Computed values

Within revM06, a silicon dopant on a carbon site (Si(C)) in Al2CO (P-4m2) (sublattice concentration 1/8) is found to have a theoretical maximum gap around the Fermi energy of 2.583 eV and a theoretical E_LUMO − E_HOMO of 2.583 eV.

Within DFT (PBEsol), the (010) surface of double perovskite In2MnNiO6 (slab thickness = 5.3 Å) is found to have an electron affinity (EA) of 5.21 eV.

The (101) surface of FeBi2 (I4/mcm) (slab thickness = 10.9 Å) was studied in DFT (PBEsol), where its electronic density of states near the Fermi level (within about 0.2 eV) equals 0.954 states/eV per atom and its spin polarization near the Fermi level equals -38.83 %.

A neutral manganese-site vacancy (V(Mn)) (site 1 of 2) in Mn3PtN (P-4m2) (40-atom simulation cell) was studied in HSE06 hybrid DFT, where its electronic density of states near the Fermi level (within about 0.4 eV) equals 0.244 states/eV per atom, its spin polarization near the Fermi level equals -4.09 %, its total spin magnetic moment of the cell equals 4.969 μ_B and its max. atomic spin moment m_s equals 3.797 μ_B.

Within r2SCAN meta-GGA, a lead dopant on an indium site (Pb(In)) (site 3 of 3) in In3GaP2As2 (P-4m2) (sublattice concentration 1/12) (remark: doubtful) is found to have a total spin magnetic moment of the cell of 0.250 μ_B and a max. atomic spin moment m_s of 0.036 μ_B.

Within r2SCAN meta-GGA, Pb4Sn2S3Se3 (Cm) is found to have a cell parameter a of 22.24 Å, a unit-cell parameter b of 4.255 Å, a c-axis length of 7.499 Å and a lattice parameter β (conventional cell) of 109.4 deg.

Within r2SCAN+rVV10, a fluorine dopant on an oxygen site (F(O)) (next to 3 Ge) in GeSiO4 (Pmmm) (sublattice concentration 1/32) (remark: doubtful: it includes the strain energy of another functional's geometry) is found to have a substitutional energy of 2.91 eV.

Within r2SCAN meta-GGA, the (101) surface of Ba2Ag (I4/mmm) (11.7 Å film) is found to have a workfunction of 2.35 eV.

Within r2SCAN meta-GGA, TaNO (I4_1md) is found to have an enthalpy of formation of -2.10 eV per atom.

Within r2SCAN meta-GGA, TiWCo8Al2 (P3m1) is found to have an electronic density of states near the Fermi level (within about 0.4 eV) of 0.957 states/eV per atom, a spin polarization near the Fermi level of -37.69 % and a max. atomic spin moment m_s of 1.809 μ_B.

A film with its surfaces parallel to the (111) planes of Y2Ni6B (around 9 Å in thickness, indices relative to the ordered structure's axes, outermost Y exchanged for Dy) was studied in DFT (PBEsol), where its electronic density of states near the Fermi level (within about 0.2 eV) equals 1.177 states/eV per atom, its spin polarization near the Fermi level equals -69.60 % and its max. atomic spin moment m_s equals 4.698 μ_B.

Al5InGa2Sb4As4 (P1) was studied in PBEsol+D3(BJ) (remark: doubtful: it includes the strain energy of another functional's geometry), where its enthalpy of formation equals 0.02 eV per atom.

The (100) surface of CaPd2Sn (Pna21) (11.2 Å film) was studied in BEEF-vdW, where its workfunction equals 3.56 eV.

Fe2CoNi3 (P-3m1) was studied in DFT (PBEsol) (remark: without LO-TO splitting), where its maximum zone-center phonon frequency (no LO-TO splitting) equals 296 cm^-1.

LaPtPdAl2 (P4/nmm) was studied in TM (remark: doubtful: it includes the strain energy of another functional's geometry), where its enthalpy of formation equals -0.91 eV per atom.

Ca4MgAg (P4/mmm) was studied in PET-OMAD-S (machine-learned potential), where its elastic tensor component C44 equals 17.94 GPa and its Hill-averaged Poisson ratio equals 0.273.

Within DFT-LDA, a selenium dopant on a tellurium site (Se(Te)) (next to 1 Sn, 1 Ti and 1 Zr) in Zr2TiSnTe8 (P2/m) (sublattice concentration 1/16) is found to have an electronic density of states near the Fermi level (within about 0.4 eV) of 0.446 states/eV per atom.

A carbon dopant on a zinc site (C(Zn)) in Zn2SiO4 phase II (sublattice concentration 1/8) was studied in DFT-LDA (remark: doubtful: it includes the strain energy of another functional's geometry), where its substitutional energy equals 7.13 eV.

The (001) surface of Au3Cu2 (C2/m) (slab thickness = 4.5 Å) was studied in HSE06 hybrid DFT, where its theoretical E_gap equals 0.00 eV.

CaPbSn2O6 (Amm2) was studied in HSE06 hybrid DFT, where its theoretical maximum gap around the Fermi energy equals 3.207 eV and its theoretical E_LUMO − E_HOMO equals 3.207 eV.

Within r2SCAN meta-GGA, the (110) surface of ZrAuIn (F-43m) (slab thickness = 15.9 Å) is found to have a workfunction of 4.11 eV.

Within HSE06 hybrid DFT, a neutral S interstitial in CuPS (Pnma) (24-atom cell, from the pure elements) (remark: doubtful: it includes the strain energy of another functional's geometry) is found to have an E_f of 1.73 eV.

A neutral Sc vacancy in ScCoCuSn (F-43m) (32-atom cell, from the pure elements) was studied in DFT (PBEsol) (remark: doubtful), where its E_f equals 1.17 eV.

Within revPBE0, Mg8PSe7 (Cm) (widely separated impurity pair) is found to have a theoretical E_LUMO − E_HOMO of 2.188 eV, a total spin magnetic moment of the cell of 2 μ_B and a max. atomic spin moment m_s of 0.501 μ_B.